Calculated properties

According to r2SCAN+SOC, a neutral Zn vacancy in ZrRhZnIn [F-43m] (32-atom cell) has an average DOS within approximately ±0.4 eV of the Fermi level of 0.482 states/eV per atom.
At the HSE12s+SOC level, CuBaGe₃ [I4mm] shows an average DOS within approximately ±0.2 eV of the Fermi level of 0.181 states/eV per atom.
According to r2SCAN+rVV10, a neutral palladium antisite on the iron site (site 1 of 4) in PdFe₁₅ [Pm3̄m] (32-atom simulation cell) has an average DOS within approximately ±0.4 eV of the Fermi level of 0.596 states/eV per atom, a degree of spin polarisation around EF of -56.58 %, a total magnetization of the cell of 79.26 Bohr magnetons and a maximum site-projected spin moment of 2.929 Bohr magnetons.
At the PET-OMat-S (machine-learned potential) level, MoTi₃Hf₂Si₄ [Pm] shows a ΔHf of -0.72 eV atom⁻¹.
At the HSE06 hybrid DFT level, a (010)-oriented surface of SnCu₂S₃ [Imm2] (slab thickness = 22.8 Å) (remark: doubtful) shows a calculated energy band gap of 0.65 eV.
According to SevenNet-0 (machine-learned potential), Ag substituting for Sc in wolframite-type ScNbO4 [P2/c] (1 in 4) has a substitutional energy of 10.40 eV.
According to HISS, a (112̄0)-oriented surface of Ta₃HfC₂As₂ [P3m1] (slab thickness = 8.3 Å) has a calculated energy band gap of 0.00 eV.
At the r2SCAN meta-GGA level, a neutral V vacancy in VCuAl [I4mm] (27-atom cell, from the pure elements) shows a formation enthalpy of 1.85 eV.
At the SG4 level, CuSrGe [I4₁md] shows an average DOS within approximately ±0.2 eV of the Fermi level of 0.466 states/eV per atom.
According to r2SCAN meta-GGA, a (101̄0)-oriented surface of Al₃NiCa₃Si₂ [P6̄2m] (slab thickness = 17.7 Å) has a surface energy σ of 1.13 J/m2.
At the HSE06 hybrid DFT level, InLaF₆ [Fm3̄m] shows a calculated largest energy gap near the Fermi level of 8.150 eV and a calculated energy gap between occupied and unoccupied states of 8.150 eV.
According to HISS, a (010)-oriented surface of SnCaBa [Pnma] (slab thickness = 7.9 Å) (remark: doubtful: it includes the strain energy of another functional's geometry) has a surface energy σ of 0.70 J/m2.
According to mTASK, a (110)-oriented surface of Mg₃BN₃ [P4/mmm] (slab thickness = 4.4 Å) has a calculated Eg^dir of 3.259 eV.
According to r2SCAN+rVV10, lead replacing copper in Cu₂AgPS₄ [Pmn2₁] (substituted fraction x = 1/8) has a calculated largest energy gap near the Fermi level of 0.377 eV and a calculated energy gap between occupied and unoccupied states of 0.374 eV.
According to r2SCAN+rVV10, a neutral silver antisite on the hafnium site in AgCo₄Hf [F4̄3m] (24-atom simulation cell) has an average DOS within approximately ±0.4 eV of the Fermi level of 0.840 states/eV per atom, a degree of spin polarisation around EF of -57.12 %, a total magnetization of the cell of 25.33 Bohr magnetons and a maximum site-projected spin moment of 1.834 Bohr magnetons.
At the HSE06 hybrid DFT level, a (010)-oriented surface of Ti₅Sb [Cmmm] (slab thickness = 13.0 Å) shows an average DOS within approximately ±0.2 eV of the Fermi level of 0.942 states/eV per atom.
At the DFT-LDA level, the (110) surface of Sc5NiAg4 [P4/mmm] (6.9 Å film) shows an average DOS within approximately ±0.2 eV of the Fermi level of 1.023 states/eV per atom.
According to r2SCAN meta-GGA, a neutral N interstitial in VRh3 [P63/mmc] (24-atom cell) has a displacement d_max of the most displaced host atom of 0.133 angstrom.
At the HSE06 hybrid DFT level, a neutral O interstitial in KB2SbO6 [R-3] (40-atom cell, from the pure elements) (remark: doubtful: it includes the strain energy of another functional's geometry) shows a formation enthalpy of 2.02 eV.
At the N12-SX level, the (001) surface of CdGeO3 [C2/c] (5.3 Å film) shows an E_vac − E_CBM of 3.93 eV.
According to TM, ScPd5Ge2 [Immm] has an average DOS within approximately ±0.4 eV of the Fermi level of 0.456 states/eV per atom.
According to r2SCAN meta-GGA, a (100)-oriented surface of CdTe [Pmmn] (slab thickness = 11.5 Å) has a surface energy σ of 0.24 J/m2.
According to HSE06 hybrid DFT, the (001) surface of monoclinic GeO2 [P21/c] (7.0 Å film) has a valence band maximum below the vacuum level of 8.87 eV.
According to HSE06 hybrid DFT, the (110) surface of Ti2V2GaS8 [Imm2] (4.8 Å film) has a magnetic moment of 0.38 μ_B/atom.
At the DFT (PBEsol) level, a (010)-oriented surface of La₆PAs₅ [C2/m] (slab thickness = 19.4 Å) shows an average DOS within approximately ±0.2 eV of the Fermi level of 0.254 states/eV per atom.
According to MACE-MPA-0+D3(BJ) (machine-learned potential), Al₄Ga₆As₅P₃Sb₂ [C2] has a modulus of rigidity (Hill average) of 35.05 GPa, a VRH Young's modulus of 91.40 GPa, a highest Γ-point phonon frequency of the simulation cell of 414.3 1/cm, a mixing energy relative to Ga₃Al₂P₄Sb and Ga₃Al₂As₄Sb in the Imm2 structure of 4.170 meV/atom, a VRH Poisson's ratio of 0.304 and an empirically estimated Vickers hardness of 5.293 GPa.
According to HSE12, a sheet of PtSSe [C2/m] (1L) has a calculated energy band gap of 2.38 eV.
According to BEEF-vdW, a neutral interstitial oxygen atom in Be₄NaAs₃ [R3̄m] (32-atom supercell, elemental reference states) has a formation enthalpy of -2.29 eV.
According to HISS, a (010)-oriented surface of Ga₆P₅Sb [Cm] (slab thickness = 5.9 Å) has a calculated Eg^dir of 0.625 eV.
At the SCAN+rVV10 level, a (001)-oriented surface of Sn₆InNi₄ [I4̄2m] (slab thickness = 14.1 Å) shows an average DOS within approximately ±0.2 eV of the Fermi level of 0.441 states/eV per atom.
At the r2SCAN meta-GGA level, selenium replacing fluorine (site 3 of 3) in Ruddlesden-Popper Ni₂K₃F₇ (substituted fraction x = 1/14) (remark: not the ground state) shows a total magnetization of the cell of 8.999 Bohr magnetons and a maximum site-projected spin moment of 1.765 Bohr magnetons.
According to DFT (PBEsol), the (110) surface of RhPtNiGa [F-43m] (8.4 Å film) has a work function of 5.04 eV.